At the DFT (r2SCAN) level, AcPtSb (P6_3/mmc, no. 194) shows a computed band gap of 0.0 eV.

Experimentally, GeO2 (P3121) has a band gap of 6.6 eV (hexagonal, quartz type). At the B3LYP level, alpha-quartz germanium dioxide (P3_121, no. 152) shows a computed band gap of 5.5 eV.

According to hybrid DFT (HSE06), CsCdGaF6 (Pnma) has a computed band gap of 6.3 eV.

At the r2SCAN+rVV10 level, Ca2NNa5 (P-3m1, no. 164) shows a computed band gap of 0.0 eV.

At the DD-r2SCANH with spin-orbit coupling level, K2MgSiTe4 (I-42m) shows a computed band gap of 2.3 eV.

At the GW (G0W0@r2SCAN) level, KAcTe2 (R-3m) (start: r²SCAN) shows a computed band gap of 3.2 eV.

According to hybrid DFT (HSE06), Ag3As4CsHg2Se12Sn (P-42c, no. 112) has a computed band gap of 1.9 eV.

According to DD-r2SCANH with spin-orbit coupling, BaCaMgWN4 (P21/c) has a computed band gap of 3.9 eV.

According to r2SCAN+rVV10, beryllium chloride (BeCl2) (P4_2/nmc, no. 137) has a computed band gap of 6.2 eV.

At the hybrid DFT (HSE06) level, Ca3GeSe4 (R-3m) shows a computed band gap of 2.3 eV.

According to hybrid DFT (HSE06), Fe3Ga2Si3 (P-1, no. 2) has a computed band gap of 0.3 eV.

Measurements on MgSe (zinc blende, F-43m) find a band gap of 4.05 eV (300 K). At the hybrid DFT (HSE06) level, NiAs-type MgSe (P63/mmc) shows a computed band gap of 3.4 eV.

According to hybrid DFT (HSE06), Cs3MnH5 (I4/mcm) has a computed band gap of 3.4 eV.

According to G0W0 with spin-orbit coupling, AuSTl (Pmma, no. 51) has a computed band gap of 0.6 eV.

According to hybrid DFT (HSE06), As4CdZn (Cc, no. 9) has a computed band gap of 1.7 eV.

According to HSE06+D3, BiCuSe2 (Pnma, no. 62) has a computed band gap of 1.1 eV.